crystal	symmetry	system	method	remark	result
Ga₃SiCN₃(010) surface	Pmn2₁	against: TiO2	band alignment (HSE06, as a correction to r2SCAN+rVV10)	-	barrier for electrons from rutile TiO2 by HSE06 at the most stable face 2.47 eV; barrier for holes from rutile TiO2 by HSE06 -2.19 eV; limiting barrier from rutile TiO2 by HSE06 -2.19 eV
Zn₄TeSe₂S(102) surface	I4̄	against: TiO2	band alignment (HSE06, as a correction to r2SCAN+rVV10)	-	barrier for electrons from rutile TiO2 by HSE06 at the most stable face 1.24 eV; barrier for holes from rutile TiO2 by HSE06 -2.21 eV; limiting barrier from rutile TiO2 by HSE06 -2.21 eV
magnesium hafnate(112̄0) surface	R3c	-	band alignment (HSE06, as a correction to r2SCAN+rVV10)	about 0.4 eV more on a face of like energy	barrier for electrons from rutile TiO2 by HSE06 at the most stable face 3.53 eV
geikielite (magnesium titanate)	-	(101̄4) surface plane	band alignment (HSE06, as a correction to r2SCAN+rVV10)	about 1.6 eV more on a face of like energy	barrier for electrons from rutile TiO2 by HSE06 at the most stable face 1.83 eV